Calculated properties

| Crystal | Space group | System | Functional | Remark | Result |
|---|---|---|---|---|---|
| hexagonal BiTaTe4 | P-6m2 | - | LAK | doubtful: it includes the strain energy of another functional's geometry | formation enthalpy 0.09 eV/atom |
| Ru2PtAgAl | I4mm | - | SevenNet-l3i5 (machine-learned potential) | - | modulus of rigidity (Hill average) 35.65 GPa; E_Hill 99.85 GPa; elastic stiffness c11 215.7 GPa; elastic stiffness c12 153.4 GPa; elastic stiffness c13 158.8 GPa; elastic stiffness c33 164.1 GPa |
| P2S3 | Pnma | on the lattice of P2Se3 | HSE06@PBE | - | computed bandgap energy 1.23 eV |
| AgTaS3 | R3c | - | PBE | doubtful | one-third of the trace of the high-frequency dielectric tensor 14.60; directionally averaged long-wavelength refractive index 3.821 |
| rhombohedral LiY3Pd2Cd2 | R-3m | - | PET-OMat-S (machine-learned potential) | - | elastic stiffness c44 19.58 GPa |
| trigonal In3NPAs | P3m1 | - | LDA | doubtful: it includes the strain energy of another functional's geometry | formation enthalpy -0.01 eV/atom |
| tetragonal CoCu5 | P4/mmm | - | RPBE | - | cell volume per atom 12.2 Å3/atom |
| rhombohedral CSi7 | R3 | (0001) biaxial strain, ε = -0.8% | PET-MAD-S 1.6 (machine-learned potential) | - | strain energy per atom 1.237 meV atom⁻¹; average in-plane stress (tensile positive) -1.603 GPa |
| PbGeSSe | Pmc21 | -0.5% biaxial strain in the (010) plane | GW (G0W0 from PBE) | - | computed bandgap energy 0.89 eV |
| rhombohedral YScGa2N4 | R3m | - | PET-MAD-S 1.6 (machine-learned potential) | - | cell volume per atom 11.1 Å3/atom |
| tetragonal tin diselenide (SnSe2) | I-42d | lattice fixed to that of GeSe2 | MACE-MPA-0 (machine-learned potential) | - | lowest ω_opt(Γ) (< 0 if imaginary) 46.51 cm-1 |
| siderite (iron carbonate) | R-3c | collinear AFM, moments changing sign from one (10-10) plane to the next | r2SCAN | - | net spin moment 0.00 μB per atom |
| CaF2-type cobalt disilicide | - | (001) biaxial strain, ε∥ = -3%, ε⊥ = 0 | r2SCAN | - | average nearest-neighbor distance 2.255 Å; minimum distance from Co to its nearest neighbors 2.255 Å; largest Co–ligand distance in the first coordination shell 2.255 Å |
| monoclinic MoCrBi4 | C2 | - | LDA | doubtful: it includes the strain energy of another functional's geometry | formation enthalpy 0.47 eV/atom |
| monoclinic HfNb2GeO8 | Cm | - | PBE | doubtful | average electron effective mass 0.97 m0 |
| tetragonal PbTiO3 | P4mm | +1.5% biaxial strain in the (001) plane | r2SCANh | - | computed lowest direct bandgap 3.019 eV |